Calculated properties

r2SCAN ΔSCF on r2SCAN+rVV10 geometries gives a Cl atom (bonded to 3 W of the surface) of reacted SiMe3Cl (split into C3H9Si (on W) and Cl (on W)) on clean W(110) (surface concentration Γ = 0.88 nm⁻²) (remark: its lab check passed, but had no case like this; other products may be lower) a Cl 2p3/2 core-electron binding energy (CEBE) from E$_F$ on a scale anchored to one measured line of 199.62 eV.
r2SCAN-D4//ωB97X-D3(BJ) gives the gas-phase dissociation GeMe3(SiMe3) → GeMe3 + SiMe3 (remark: not checked against measurements) a bond dissociation energy at 0 K of 3.02 eV.
r2SCAN+rVV10 gives the etch step (*C)3Si(OH) + HF(g) + HF(g) → (*C)2SiF(OH) + *CH + HF(g) (HF breaking the Si-C back bond, with a second HF as the proton's relay) on OH/4H-SiC(0001) (1 OH per surface Si site) (0.98 nm² supercell) (remark: on the hexagonally stacked one of this polytype's two terraces) a pre-reaction highest occupied energy level of the slab with respect to vacuum of -5.79 eV, a pre-reaction lowest unoccupied energy level of the slab with respect to vacuum of -3.01 eV, a highest occupied eigenvalue of the reacted slab, referenced to the vacuum level, with no gas-phase products present of -5.92 eV and a position of the slab's lowest empty electronic level after the step and loss of any gaseous product (vacuum level set to zero) of -3.19 eV.
HSE06 gives the oxygen vacancy after NH addition in the near-interface region of an all-amorphous SiO$_2$-on-InGaZnO$_4$ stack (model #2) (in the amorphous InGaZnO$_4$, 2.3 Å away from interface 1) (remark: one site in one model; the passivant doesn't stay bonded at the defect; this method missed its lab check) a Fermi contact coupling of 14N at the atom carrying the most spin, charge state +3 of 21.4 MHz.
r2SCAN with HSE06 band edges gives Ru in an interstitial position (Ru$_\text{i}$) in wurtzite gallium(III) nitride [P6$_3$mc] (optimal growth conditions for doping, Ru at -0.79 eV on a chemical-potential scale where the pure element is 0) (remark: a lower state may be missing; not checked against measurements) an E$_{form}$ at the VBM (q = +2) of 4.15 eV, an E$_{form}$ at the VBM (q = 0) of 9.16 eV, an E$_{form}$ at the VBM (q = -1) of 12.37 eV and a formation energy for E$_F$ in the middle of the band gap of 7.36 eV.
RPBE gives Pt at the coincidence interface of Cu(111) with N-terminated TiN(111) (one solute atom per 0.66 nm², matched at 4:3 surface cells, rotated by 30°, TiN strained by -2.4% and -2.4%) (remark: the same calculation in r2SCAN missed its lab check; an idealized interface, with no sites tried inside the TiN) a Rice-Wang change in work of separation per solute atom, solute on the Cu fracture surface (negative if embrittling) of -0.06 eV.
r2SCAN+rVV10//rev-vdW-DF2 gives CH$_3$C(C)(CH$_3$)NH$_2$* → CH$_3$C(C)CH$_3$* + NH$_2$* on Mo(110) (remark: not checked against measurements) a reaction energy with each species adsorbed separately of -0.62 eV.
rev-vdW-DF2 predicts that the bond-breaking step that turns adsorbed AlHI$_2$ into adsorbed AlI$_2$ plus hydrogen adatom on Al/Ir-terminated IrAl(110) (remark: this method missed its lab check; a bond is so stretched that an adsorbate may be little more than its pieces) has a transition-state energy relative to the adsorbed reactant of 0.18 eV.
PBEsol gives Ruddlesden-Popper Ca2HfO4 (stress-free) (remark: not checked against measurements) an energy relative to 1 perovskite CaHfO3 + 1 rock-salt CaO of 225.0 meV per formula unit.
LAK on r2SCAN geometries predicts that a Zn atom (neighbours O at 1.90, 1.96 and 1.96 Å; nearest metal Zn at 2.69 Å; 2.03 Å from the defect) at an O vacancy (charge +1; the missing O was bonded to 4 Zn; nearest metals Zn at 1.8 Å, Zn at 1.9 Å, Zn at 2.0 Å, Zn at 2.5 Å and Zn at 3.2 Å) in amorphous In-Zn oxide (In:Zn = 1:5) (remark: not checked against measurements; a learned potential made the glass; the isotropic part lacks core polarization; this form is never the stable one in HSE06) has a zinc-67 isotropic hyperfine constant of 89.0 MHz, a ⁶⁷Zn hyperfine tensor eigenvalue closest to zero of 81.0 MHz, an intermediate-magnitude principal value of the ⁶⁷Zn hyperfine tensor of 83.0 MHz and a largest-magnitude ⁶⁷Zn A-tensor principal component of 103 MHz.
optB88-vdW//r2SCAN+rVV10 predicts that the reaction Si-H* + HfCl4 → Si-HfCl3* + HCl on H-terminated Si(100)-(2×1), one H per surface dimer atom (1.18 nm² surface unit cell) (remark: r2SCAN+rVV10 missed its lab check on barriers) has an activation barrier relative to the adsorbed state of 1.72 eV and a transition-state energy relative to the separated reactants of 1.15 eV.
rev-vdW-DF2 on r2SCAN+rVV10 geometries gives one Mn atom on free-standing graphene with a 21.8° tilt boundary of pentagons and heptagons (remark: the same calculation in r2SCAN+rVV10 missed its lab check) a binding energy at the most stable site, relative to the free atom (positive = bound) of 0.69 eV, a relative energy of the permeation transition state (reference: isolated atom) of 3.69 eV, an energy of the lowest-energy site referenced to the adatom on the pristine sheet of -0.49 eV and a transition-state energy of through-layer migration, adatom on the pristine layer as reference of 3.89 eV.
ωB97M-V/C-PCM//B3LYP-D4 gives aqueous Si-O scission with OH⁻ as the etching species (Si(OH)F$_2$-OSi(OH)$_3$ cluster for SiO$_2$) (extra explicit waters: 3, etchant: 1 M, mechanism: associative) (remark: this method missed its lab check; the change with temperature is unreliable) a decadic logarithm of the Eyring–Polanyi rate per bond in s⁻¹ at 80 °C with etchant at 1 mol dm⁻³ of 4.6.
ωB97X-D3(BJ) predicts that the transition state of the gas-phase ligand exchange Ru(C2H5)Cp(CO)2 + AlH3 → RuHCp(CO)2 + AlH2(C2H5) (singlet pathway) has a magnitude of the imaginary vibrational frequency of 453 cm⁻¹, a ruthenium–aluminum interatomic distance for the additional bond joining the reactants of 2.93 Å, a MBO(Ru–Al) for the additional bond between reactants 1 and 2 of 0.24 and a total Hirshfeld charge of the reactant 1 fragment of 0.39 e.
HSE06 on r2SCAN geometries gives a Ga atom (bonded to 5 O; 3.69 Å from the defect) at interstitial H (charge -1; as H on metal; nearest metals Ga at 1.6 Å, Ga at 2.8 Å, Ga at 2.9 Å, Ga at 3.0 Å and Ga at 3.2 Å) in Ga$_2$O$_3$ with an amorphous structure (remark: such values missed their lab check; a learned potential made the glass; usually not the lowest form at this charge) a ⁷¹Ga quadrupole coupling constant (C_Q) of -10.2 MHz.
transition-state theory on r2SCAN+rVV10 gives one Kr atom in Si$_{36}$F$_8$O$_{68}$ model of FSG (SiOF) containing 7 atom % F (at one supercell's bottleneck, ringed by 8 Si and 8 O atoms and centred 2.41 Å from the nearest atom of the empty host, with a closest Kr–O contact of 2.83 Å) (remark: not checked against measurements; the glass is a bond-switching model; may hold only below about 10^5 Pa; uncertain by an order of magnitude or more; a real film may be far more permeable) a log10 permeability coefficient (mol m⁻¹ s⁻¹ Pa⁻¹) for that cell at 25 °C, dilute gas of -26.6.